Relaxed structures from a DFT study of interstitial O near the interface of SiO2 on GaN(1-100)

They can include metastable forms and reference structures, such as a clean host or a free molecule. Learned potentials proposed many of the starting structures, and made any amorphous part.

A periodic cell (Ga80H4N80O71Si35, charge +1, net moment 1 μB), relaxed in HSE06:
270
Lattice="12.7344 0 0 0 10.3688 0 -0.7418 0.9081 25.2844" pbc="T T T"
N 10.913 4.718 0.39
Ga 10.921 2.747 0.575
N 1.453 4.757 0.601
N 4.601 4.844 0.633
Ga 10.947 7.953 0.622
Ga 1.423 8.064 0.572
N 10.865 9.906 0.64
N 1.484 10.05 0.588
Ga 1.431 2.806 0.662
N 7.727 4.621 0.692
Ga 7.738 8.034 0.664
Ga 4.614 2.889 0.803
Ga 4.569 8.067 0.798
N 4.637 10.021 0.824
Ga 7.745 2.71 0.936
N 7.711 10.001 0.899
Ga 12.54 5.442 1.356
Ga 12.538 0.262 1.461
N 12.531 2.205 1.55
Ga 9.347 5.375 1.506
N 12.579 7.394 1.545
Ga 6.191 5.437 1.649
Ga 2.994 5.49 1.575
N 9.344 7.324 1.585
Ga 9.359 0.241 1.704
Ga 3.003 0.293 1.679
N 2.997 2.243 1.682
N 9.423 2.183 1.72
N 2.933 7.433 1.67
N 6.175 7.38 1.686
Ga 6.162 0.277 1.831
N 6.131 2.216 1.838
N 12.595 4.787 3.226
Ga 12.528 2.823 3.387
N 3.002 4.826 3.423
N 9.393 4.794 3.412
Ga 9.323 8.016 3.4
Ga 12.579 8.068 3.355
N 12.559 10.012 3.352
Ga 9.396 2.831 3.52
Ga 2.988 2.87 3.493
N 6.186 4.814 3.497
Ga 2.963 8.035 3.488
Ga 6.171 8.006 3.519
N 2.978 9.993 3.497
N 9.343 9.959 3.509
Ga 6.167 2.864 3.608
N 6.157 9.957 3.609
Ga 11.056 5.548 4.059
N 10.972 7.474 4.24
Ga 1.379 5.433 4.308
Ga 10.974 0.173 4.372
Ga 1.37 0.282 4.352
N 1.371 2.233 4.376
N 10.982 2.153 4.401
Ga 4.574 5.449 4.394
Ga 7.802 5.425 4.405
N 1.353 7.391 4.415
N 4.551 7.396 4.431
N 7.783 7.37 4.42
Ga 7.773 0.24 4.453
Ga 4.552 0.257 4.454
N 4.55 2.212 4.46
N 7.793 2.203 4.457
N 11.306 5.484 5.956
Ga 10.87 2.649 6.249
Ga 1.36 2.83 6.215
N 1.44 4.803 6.182
N 4.559 4.792 6.234
Ga 10.887 7.816 6.153
Ga 1.476 8.083 6.202
N 10.951 9.851 6.226
N 1.375 9.997 6.207
Ga 4.55 2.838 6.276
Ga 7.749 2.808 6.289
N 7.683 4.769 6.253
Ga 4.562 8.03 6.268
Ga 7.735 8.002 6.256
N 7.741 9.941 6.273
N 4.54 9.976 6.277
N 10.528 4.522 6.489
N 12.508 2.17 7.148
Ga 2.956 0.26 7.176
N 9.3 2.099 7.229
N 2.942 2.207 7.156
N 6.144 2.188 7.185
Ga 3.002 5.435 7.151
Ga 6.117 5.422 7.178
Ga 0.001 5.498 7.202
N 9.326 7.338 7.202
N 2.958 7.392 7.213
N 6.137 7.373 7.186
Ga 9.348 10.521 7.174
Ga 6.145 10.602 7.176
Ga 12.511 10.562 7.151
O -0.072 7.468 7.278
Ga 9.11 5.419 7.361
Ga -0.243 2.835 8.97
Ga 2.951 2.842 8.983
Ga 6.146 2.833 9.016
N -0.229 4.825 8.972
N 2.943 4.803 8.983
N 6.143 4.79 9.023
Ga 6.133 8.011 9.029
Ga 9.35 8.013 9.027
N -0.212 9.975 9.001
N 2.944 9.979 8.999
N 6.131 9.959 8.997
N 9.339 9.952 9.021
Ga 9.306 2.801 9.056
N 9.273 4.756 9.14
Ga 2.96 8.037 9.077
Ga -0.166 8.07 9.185
N 1.347 2.196 9.863
N 4.545 2.185 9.887
N 10.926 2.207 9.945
Ga 4.54 5.439 9.913
Ga 1.374 5.455 9.942
N 7.745 7.349 9.894
Ga 4.542 10.594 9.929
Ga 7.716 10.614 9.9
Ga 10.928 10.615 9.926
N 7.709 2.197 9.989
Ga 7.701 5.397 10.043
Ga 10.903 5.406 9.972
N 4.538 7.39 9.998
N 10.955 7.362 9.953
Ga 1.377 10.603 9.951
N 1.405 7.402 10.099
Ga 4.535 2.842 11.693
Ga 1.355 2.869 11.655
N 1.343 4.831 11.733
N 4.54 4.8 11.71
Ga 7.753 8.033 11.679
N 10.935 9.948 11.731
N 4.517 9.955 11.743
N 7.703 9.974 11.696
Ga 10.925 2.848 11.793
N 10.897 4.796 11.816
Ga 10.943 8.001 11.802
N 1.369 9.933 11.763
Ga 7.686 2.822 11.858
N 7.747 4.764 11.877
Ga 4.563 8.021 11.871
Ga 1.412 8.018 12.064
N 2.926 2.221 12.529
N -0.185 2.144 12.62
N 6.231 7.327 12.633
Ga 9.311 10.576 12.609
N 9.326 2.14 12.653
Ga 2.964 5.402 12.688
Ga 6.11 5.371 12.721
N 9.309 7.415 12.662
Ga -0.217 10.547 12.705
Ga 6.116 10.542 12.692
Ga 2.945 10.613 12.732
N 6.064 2.133 12.754
Ga -0.23 5.368 12.773
Ga 9.328 5.433 12.842
N -0.253 7.323 12.919
N 3.086 7.364 13.12
H 9.368 2.407 13.637
Si 2.861 2.843 14.18
O 2.846 4.427 14.174
O 5.921 4.389 14.23
O 6.083 9.531 14.207
O 9.151 9.766 14.199
H 2.856 10.258 14.208
Si 0.012 2.754 14.257
O -0.194 4.334 14.261
Si 6.36 7.964 14.279
Si 9.207 8.175 14.274
O -0.237 9.611 14.271
Si 5.714 2.817 14.368
Si 12.14 8.077 14.532
O 9.487 5.035 14.606
O 1.476 2.272 14.784
O 4.23 2.319 14.835
Si 3.623 7.48 14.91
O 7.819 7.593 14.899
O 10.597 7.753 14.947
O 5.198 7.069 14.957
O 11.614 1.935 15.059
O 6.623 2.133 15.473
O 3.684 8.915 15.69
O 0.159 7.386 15.765
O 2.838 6.442 15.853
Si 9.36 4.711 16.177
O 7.899 4.12 16.478
Si 11.361 2.299 16.612
O 10.394 3.559 16.632
Si 7.264 2.701 16.838
O 8.248 1.483 17.142
O 0.041 2.7 17.26
O 9.578 5.885 17.259
Si 3.894 9.162 17.299
O 10.77 1.035 17.415
Si 0.092 7.586 17.387
Si 2.778 6.411 17.487
O 0.396 9.161 17.587
O 2.79 10.291 17.657
O 1.238 6.585 17.939
O 3.627 7.704 17.965
O 5.285 9.624 18.008
O 6.321 2.981 18.098
Si 9.357 1.08 18.201
O 3.413 5.095 18.162
O 11.47 7.285 18.18
Si 1.437 9.984 18.491
Si 10.107 6.546 18.627
Si 0.437 2.497 18.812
O 9.026 10.027 18.804
O 0.813 0.96 19.078
O 1.65 3.454 19.121
O 8.94 7.521 19.155
O 9.41 2.237 19.331
Si 3.104 4.026 19.348
O 4.161 2.821 19.391
Si 5.742 2.567 19.537
Si 5.632 9.853 19.603
O 11.948 2.939 19.745
O 1.842 8.996 19.677
O 6.044 1.024 19.839
Si 8.553 8.912 19.85
O 10.432 5.603 19.925
O 6.941 8.991 20.055
Si 10.599 2.399 20.42
O 4.315 9.568 20.52
O 6.387 3.413 20.764
O 3.123 4.684 20.814
Si 2.925 8.78 20.833
O 3.321 7.24 20.927
O 10.9 0.921 20.96
O 8.165 5.327 21.151
O 5.48 5.819 21.23
O 9.425 9.114 21.218
Si 9.764 5.08 21.31
O 10.097 3.503 21.479
Si 6.694 4.79 21.543
Si 3.883 5.888 21.529
O 12.065 8.999 21.77
Si 10.719 9.921 21.788
O 2.074 9.171 22.137
O 10.344 5.77 22.692
Si 0.593 9.302 22.773
O 3.495 5.794 23.113
O 0.328 10.885 23.11
O 6.718 4.693 23.169
O 10.539 10.43 23.308
O 2.65 0.901 23.84
O 8.225 11.055 23.826
O 5.443 11.087 23.887
O 8.278 6.634 23.955
Si 9.884 6.479 24.077
O 5.642 6.834 24.134
O 0.568 8.438 24.134
Si 1.117 1.301 24.244
Si 6.911 5.87 24.243
Si 9.758 1.048 24.275
O 10.103 2.609 24.36
O 0.811 2.861 24.352
Si 4.054 6.626 24.365
O 10.462 7.928 24.355
H 7.007 8.764 24.434
Si 6.874 1.184 24.538
Si 4.047 1.313 24.496
O 3.481 8.098 24.53
O 4.092 2.904 24.551
O 6.969 2.754 24.662
H 0.786 5.98 24.916

A periodic cell (Ga80H4N80O71Si35), relaxed in HSE06:
270
Lattice="12.7344 0 0 0 10.3688 0 -0.7418 0.9081 25.2844" pbc="T T T"
N 10.904 4.688 0.41
Ga 10.915 2.714 0.591
N 4.589 4.826 0.619
Ga 10.942 7.92 0.635
Ga 1.406 8.029 0.59
N 10.861 9.875 0.641
N 1.474 10.021 0.596
Ga 1.413 2.78 0.682
N 7.721 4.593 0.69
N 1.406 4.732 0.662
Ga 7.747 8.005 0.672
Ga 4.605 2.869 0.796
Ga 4.576 8.047 0.77
N 4.636 10.002 0.817
Ga 7.741 2.682 0.938
N 7.707 9.975 0.897
Ga 12.529 0.221 1.491
Ga 9.344 5.347 1.529
Ga 12.492 5.408 1.46
N 12.521 2.171 1.569
Ga 6.182 5.414 1.643
Ga 2.984 5.465 1.577
N 9.346 7.296 1.599
N 2.95 7.407 1.625
N 12.558 7.36 1.564
Ga 9.356 0.198 1.716
Ga 3 0.27 1.681
N 9.413 2.141 1.72
N 2.994 2.219 1.674
N 6.176 7.358 1.669
Ga 6.158 0.255 1.83
N 6.122 2.194 1.83
N 12.511 4.767 3.339
Ga 12.518 2.804 3.409
N 2.992 4.79 3.413
N 9.347 4.758 3.4
Ga 2.99 8.013 3.441
Ga 9.35 7.955 3.432
Ga 12.547 7.982 3.398
N 12.535 9.948 3.369
Ga 2.979 2.837 3.493
Ga 9.377 2.806 3.514
N 6.163 4.79 3.485
Ga 6.179 7.988 3.507
N 9.358 9.913 3.52
N 2.982 9.971 3.488
Ga 6.157 2.841 3.603
N 6.16 9.939 3.604
Ga 1.372 5.406 4.311
Ga 10.942 5.396 4.325
N 10.95 7.349 4.342
N 1.416 7.355 4.301
Ga 1.36 0.228 4.358
Ga 10.972 0.202 4.373
N 1.366 2.179 4.366
N 7.783 2.177 4.448
N 10.967 2.152 4.398
Ga 4.558 5.431 4.392
Ga 7.776 5.41 4.384
N 4.566 7.378 4.403
N 7.778 7.356 4.416
Ga 4.55 0.238 4.453
Ga 7.779 0.217 4.452
N 4.546 2.192 4.455
Ga 1.464 8.005 6.117
Ga 1.376 2.793 6.207
Ga 10.928 2.776 6.227
N 1.394 4.739 6.157
N 10.892 4.718 6.161
N 4.562 4.789 6.233
N 7.759 4.783 6.229
Ga 4.578 8.012 6.248
Ga 10.895 8.021 6.167
N 1.366 9.949 6.209
N 10.947 9.961 6.235
Ga 4.552 2.836 6.27
Ga 7.766 2.828 6.269
Ga 7.763 8.003 6.257
N 4.551 9.965 6.271
N 7.761 9.955 6.278
N 12.532 7.202 6.737
Ga 12.505 5.295 7.055
Ga 2.948 5.438 7.126
Ga 6.163 5.426 7.148
Ga 9.358 5.412 7.147
N 2.956 2.182 7.153
N 6.162 2.198 7.165
N 9.347 2.184 7.194
N 12.521 2.168 7.161
N 2.997 7.388 7.163
N 6.165 7.377 7.168
N 9.372 7.372 7.17
Ga -0.201 10.566 7.188
Ga 2.949 10.594 7.167
Ga 6.151 10.609 7.161
Ga 9.355 10.603 7.171
O 0.468 7.404 8.005
Ga -0.234 2.846 8.984
Ga 2.95 2.864 8.966
Ga 6.154 2.851 8.992
Ga 9.33 2.855 9.025
N -0.238 4.811 8.957
N 2.932 4.827 8.968
N 6.16 4.805 8.993
N 9.347 4.807 8.999
Ga 6.135 8.024 9.006
Ga 9.371 8.034 9.004
N 2.932 9.977 9.001
N 6.136 9.977 8.986
N 9.347 9.987 9.008
Ga 2.914 8.027 9.052
N -0.226 10.041 9.074
Ga -0.158 8.176 9.505
N 1.366 2.217 9.873
N 4.552 2.201 9.865
Ga 7.758 5.425 9.936
Ga 1.34 5.51 9.903
Ga 4.543 5.463 9.869
N 7.76 7.378 9.873
Ga 4.536 10.603 9.906
Ga 7.722 10.638 9.883
N 7.729 2.227 9.955
N 10.915 2.243 9.958
Ga 10.929 5.431 9.95
N 4.54 7.411 9.973
N 10.918 7.393 10.037
Ga 1.394 10.636 9.982
Ga 10.908 10.666 9.954
N 1.473 7.437 10.291
Ga 1.362 2.905 11.65
Ga 4.54 2.869 11.663
N 4.545 4.827 11.675
N 1.335 4.855 11.718
Ga 7.754 8.053 11.661
N 4.514 9.978 11.729
N 7.707 9.999 11.684
Ga 7.697 2.855 11.815
Ga 10.926 2.885 11.796
N 7.774 4.797 11.799
N 10.894 4.83 11.813
Ga 4.559 8.042 11.844
N 1.372 9.974 11.812
N 10.926 9.98 11.764
Ga 10.911 8.029 11.866
Ga 1.448 8.053 12.153
N 2.94 2.259 12.525
N -0.179 2.179 12.623
Ga 2.963 5.434 12.646
Ga 6.13 5.397 12.65
N 6.231 7.352 12.622
Ga 9.298 10.611 12.621
N 6.075 2.159 12.722
N 9.319 2.176 12.652
N 9.28 7.441 12.7
Ga -0.221 10.579 12.732
Ga 6.114 10.563 12.669
Ga 2.96 10.654 12.74
Ga -0.225 5.4 12.766
Ga 9.323 5.458 12.826
N -0.262 7.353 12.963
N 3.106 7.387 13.15
H 9.34 2.456 13.632
Si 2.885 2.895 14.166
O 5.984 4.426 14.177
O 2.873 4.478 14.153
O 6.07 9.551 14.189
O 9.126 9.802 14.214
H 2.923 10.316 14.224
Si 0.028 2.793 14.252
Si 5.746 2.859 14.327
O -0.2 4.37 14.265
Si 6.352 7.983 14.27
Si 9.183 8.211 14.299
O -0.248 9.638 14.304
O 9.452 5.044 14.601
Si 12.121 8.103 14.559
O 1.5 2.331 14.784
O 4.262 2.387 14.824
Si 3.634 7.483 14.913
O 7.799 7.631 14.929
O 5.208 7.084 14.97
O 10.574 7.796 14.981
O 11.644 1.95 15.054
O 6.662 2.172 15.431
O 3.683 8.92 15.703
O 0.137 7.4 15.793
O 2.841 6.456 15.866
Si 9.353 4.721 16.172
O 7.895 4.144 16.523
Si 11.357 2.303 16.599
O 10.378 3.552 16.609
Si 7.257 2.713 16.825
O 8.229 1.488 17.147
O 0.024 2.711 17.272
O 9.61 5.886 17.258
Si 3.893 9.167 17.306
O 10.759 1.035 17.393
Si 0.089 7.598 17.41
Si 2.778 6.423 17.495
O 0.393 9.173 17.609
O 2.793 10.299 17.668
O 1.239 6.597 17.955
O 3.625 7.713 17.982
O 5.284 9.628 18.016
O 6.28 2.964 18.067
Si 9.351 1.078 18.189
O 3.414 5.102 18.165
O 11.474 7.298 18.22
Si 1.441 9.995 18.504
Si 10.111 6.544 18.638
Si 0.429 2.507 18.819
O 9.024 10.022 18.791
O 0.819 0.974 19.087
O 1.638 3.474 19.116
O 8.932 7.514 19.152
O 9.414 2.228 19.325
Si 3.097 4.03 19.344
O 4.144 2.815 19.389
Si 5.728 2.566 19.519
Si 5.63 9.855 19.61
O 1.844 9.01 19.692
O 6.037 1.027 19.839
O 11.945 2.941 19.762
Si 8.553 8.909 19.842
O 10.429 5.598 19.936
O 6.942 8.996 20.055
Si 10.594 2.389 20.424
O 4.318 9.568 20.533
O 6.386 3.421 20.732
O 3.122 4.683 20.81
Si 2.926 8.778 20.846
O 3.324 7.238 20.921
O 10.9 0.91 20.957
O 8.165 5.324 21.155
O 5.481 5.818 21.221
O 9.428 9.108 21.207
Si 9.763 5.071 21.323
O 10.082 3.489 21.48
Si 6.691 4.784 21.537
Si 3.885 5.885 21.526
O 12.065 8.987 21.769
Si 10.72 9.91 21.789
O 2.07 9.152 22.15
O 10.352 5.746 22.705
Si 0.587 9.285 22.785
O 3.495 5.779 23.103
O 0.322 10.868 23.117
O 6.706 4.664 23.158
O 10.534 10.415 23.305
O 2.639 0.89 23.845
O 8.222 11.034 23.825
O 8.28 6.585 23.946
O 5.438 11.067 23.884
Si 9.885 6.447 24.098
O 5.647 6.802 24.124
O 0.554 8.418 24.141
Si 6.91 5.833 24.245
Si 9.754 1.024 24.285
Si 1.105 1.28 24.26
O 10.1 2.584 24.366
O 0.794 2.84 24.365
Si 4.057 6.608 24.357
O 10.445 7.905 24.358
H 7.039 8.732 24.44
Si 6.871 1.16 24.541
Si 4.043 1.297 24.496
O 4.09 2.889 24.54
O 3.508 8.091 24.49
O 6.963 2.731 24.659
H 0.693 5.973 24.981

A periodic cell (Ga80H4N80O71Si35), relaxed in HSE06:
270
Lattice="12.7344 0 0 0 10.3688 0 -0.7418 0.9081 25.2844" pbc="T T T"
N 10.884 4.711 0.416
Ga 10.895 2.737 0.59
N 4.562 4.841 0.629
Ga 10.92 7.944 0.636
Ga 1.377 8.052 0.602
N 10.838 9.899 0.64
N 1.45 10.042 0.597
Ga 1.393 2.801 0.683
N 7.702 4.616 0.694
N 1.384 4.754 0.668
Ga 7.705 8.026 0.653
Ga 4.581 2.886 0.801
Ga 4.529 8.062 0.787
N 4.606 10.018 0.816
Ga 7.717 2.704 0.934
N 7.68 9.995 0.889
Ga 12.508 0.247 1.487
Ga 9.325 5.368 1.534
Ga 12.473 5.433 1.469
N 12.5 2.197 1.569
Ga 6.158 5.432 1.645
Ga 2.957 5.483 1.591
N 9.309 7.318 1.573
N 12.533 7.386 1.584
Ga 9.328 0.225 1.704
Ga 2.974 0.287 1.685
N 2.97 2.237 1.68
N 9.391 2.168 1.716
N 2.903 7.425 1.665
N 6.138 7.376 1.661
Ga 6.131 0.275 1.823
N 6.1 2.212 1.827
N 12.501 4.799 3.347
Ga 12.506 2.836 3.408
N 2.965 4.814 3.428
N 9.341 4.791 3.412
Ga 9.292 7.98 3.391
Ga 12.513 8.019 3.417
N 12.513 9.98 3.366
Ga 9.357 2.841 3.51
Ga 2.959 2.858 3.499
N 6.144 4.808 3.484
Ga 2.926 8.024 3.491
Ga 6.127 8.007 3.494
N 9.331 9.939 3.505
N 2.954 9.981 3.491
Ga 6.138 2.86 3.601
N 6.13 9.956 3.594
Ga 10.945 0.263 4.342
Ga 1.349 5.421 4.345
N 10.9 7.377 4.314
Ga 1.341 0.25 4.359
Ga 7.75 0.242 4.437
N 1.348 2.199 4.366
N 7.766 2.199 4.437
N 10.952 2.206 4.396
Ga 4.541 5.443 4.399
Ga 7.757 5.433 4.385
Ga 10.942 5.42 4.351
N 1.334 7.381 4.416
N 4.522 7.391 4.416
N 7.727 7.38 4.387
Ga 4.527 0.251 4.452
N 4.528 2.205 4.453
Ga 10.619 8.12 6.046
Ga 1.373 2.794 6.214
Ga 10.946 2.829 6.235
N 1.407 4.737 6.174
N 4.571 4.79 6.233
N 7.772 4.79 6.221
N 10.977 4.789 6.205
Ga 1.468 8.038 6.237
Ga 7.644 8.031 6.229
N 1.366 9.976 6.204
N 10.912 10.009 6.182
Ga 4.552 2.841 6.272
Ga 7.764 2.844 6.263
Ga 4.546 8.02 6.263
N 4.54 9.971 6.267
N 7.735 9.983 6.258
Ga 2.968 5.423 7.141
Ga 6.174 5.423 7.149
Ga 9.376 5.449 7.14
N 9.184 7.391 7.117
Ga 9.334 0.263 7.158
N 2.959 2.181 7.154
N 6.163 2.204 7.162
N 9.354 2.209 7.178
N 12.519 2.163 7.16
Ga -0.138 5.316 7.197
N 3.005 7.374 7.217
N 6.107 7.371 7.173
Ga 2.95 10.602 7.173
Ga 6.139 10.62 7.162
Ga 12.514 10.563 7.161
O 11.587 7.317 7.351
N 0.296 7.219 7.492
Ga -0.212 2.794 9.002
Ga 2.973 2.829 8.975
Ga 6.179 2.839 8.994
Ga 9.359 2.844 9.02
N -0.196 4.741 9.04
N 2.971 4.788 8.976
N 6.19 4.792 8.991
N 9.38 4.798 8.987
Ga 6.171 8.01 9.01
Ga 9.419 8.002 8.955
N -0.184 9.941 9.005
N 2.97 9.953 8.997
N 6.16 9.964 8.979
N 9.373 9.964 8.975
Ga 2.992 8.006 9.083
Ga -0.067 8.015 9.236
N 1.39 2.159 9.875
N 4.58 2.179 9.868
N 7.758 2.207 9.945
N 10.938 2.18 9.948
Ga 1.398 5.44 9.941
Ga 4.58 5.435 9.88
Ga 7.793 5.41 9.931
N 7.801 7.361 9.86
Ga 4.568 10.584 9.912
Ga 7.758 10.615 9.87
Ga 10.955 10.588 9.917
Ga 10.954 5.412 9.96
N 4.591 7.383 9.994
N 10.993 7.365 9.998
Ga 1.404 10.57 9.956
N 1.504 7.377 10.21
Ga 7.798 8.027 11.647
Ga 4.57 2.839 11.668
Ga 1.392 2.855 11.653
N 1.381 4.81 11.746
N 4.578 4.796 11.682
N 4.55 9.949 11.73
N 10.964 9.944 11.736
N 7.741 9.973 11.67
Ga 7.731 2.828 11.808
Ga 10.956 2.839 11.784
N 7.806 4.771 11.791
N 10.922 4.786 11.816
Ga 10.973 7.994 11.81
N 1.403 9.925 11.783
Ga 4.602 8.014 11.858
Ga 1.463 8.005 12.095
N 2.971 2.219 12.527
N -0.15 2.136 12.622
N 9.35 2.14 12.642
Ga 6.168 5.369 12.65
N 6.276 7.325 12.62
Ga 9.34 10.576 12.596
N 6.11 2.132 12.72
Ga 3.005 5.399 12.671
N 9.334 7.414 12.67
Ga -0.188 10.536 12.707
Ga 6.154 10.537 12.664
Ga 2.984 10.611 12.727
Ga -0.197 5.357 12.766
Ga 9.356 5.433 12.818
N -0.22 7.311 12.94
N 3.137 7.358 13.138
H 9.372 2.413 13.624
Si 2.916 2.852 14.17
O 2.912 4.435 14.171
O 6.004 4.398 14.175
O 6.114 9.528 14.184
O 9.176 9.77 14.192
H 2.919 10.27 14.209
Si 0.055 2.75 14.253
Si 5.775 2.829 14.325
O -0.174 4.327 14.266
Si 6.396 7.96 14.264
Si 9.232 8.178 14.27
O -0.212 9.604 14.281
Si 12.162 8.068 14.535
O 9.451 5.035 14.599
O 1.527 2.29 14.785
O 4.295 2.34 14.82
Si 3.668 7.47 14.906
O 7.847 7.605 14.91
O 5.243 7.071 14.964
O 10.617 7.756 14.958
O 11.67 1.915 15.062
O 6.692 2.155 15.433
O 3.717 8.907 15.698
O 0.173 7.378 15.779
O 2.875 6.444 15.862
Si 9.355 4.712 16.168
O 7.896 4.144 16.535
Si 11.367 2.295 16.597
O 10.373 3.531 16.586
Si 7.268 2.707 16.831
O 8.243 1.487 17.16
O 0.023 2.732 17.275
O 9.624 5.87 17.26
Si 3.909 9.161 17.301
O 10.776 1.034 17.406
Si 0.109 7.583 17.395
Si 2.801 6.415 17.49
O 0.406 9.16 17.596
O 2.801 10.289 17.652
O 1.261 6.588 17.948
O 3.642 7.708 17.981
O 5.291 9.633 18.023
O 6.281 2.948 18.069
Si 9.367 1.085 18.2
O 3.433 5.097 18.169
O 11.494 7.282 18.205
Si 1.449 9.991 18.488
Si 10.124 6.543 18.632
Si 0.436 2.509 18.817
O 9.037 10.035 18.811
O 0.822 0.971 19.063
O 1.651 3.467 19.115
O 8.949 7.524 19.139
O 9.43 2.246 19.326
Si 3.107 4.029 19.349
O 4.153 2.815 19.406
Si 5.737 2.564 19.528
Si 5.635 9.855 19.617
O 1.851 9.017 19.686
O 11.964 2.938 19.779
Si 8.56 8.909 19.844
O 6.045 1.026 19.857
O 10.435 5.611 19.942
O 6.948 8.991 20.055
Si 10.603 2.4 20.432
O 4.321 9.568 20.54
O 6.394 3.429 20.736
O 3.118 4.689 20.813
Si 2.922 8.787 20.848
O 3.314 7.245 20.932
O 10.891 0.917 20.966
O 8.163 5.336 21.154
O 5.473 5.824 21.224
O 9.425 9.103 21.215
Si 9.761 5.084 21.325
O 10.09 3.504 21.484
Si 6.69 4.797 21.537
Si 3.876 5.891 21.532
O 12.056 8.994 21.779
Si 10.711 9.917 21.796
O 2.059 9.167 22.149
O 10.335 5.762 22.715
Si 0.579 9.3 22.79
O 3.481 5.787 23.109
O 0.304 10.883 23.116
O 6.706 4.691 23.161
O 10.514 10.427 23.31
O 2.615 0.908 23.841
O 8.201 11.058 23.82
O 5.413 11.089 23.878
O 8.262 6.621 23.956
Si 9.868 6.47 24.103
O 5.619 6.82 24.131
Si 6.893 5.862 24.249
O 0.546 8.44 24.152
Si 9.733 1.044 24.281
Si 1.083 1.299 24.259
O 10.081 2.605 24.365
O 0.772 2.859 24.366
Si 4.029 6.621 24.366
O 10.441 7.923 24.366
H 6.986 8.763 24.421
Si 6.846 1.182 24.534
Si 4.017 1.314 24.495
O 4.064 2.906 24.544
O 3.462 8.096 24.512
O 6.939 2.752 24.655
H 0.674 5.999 24.988
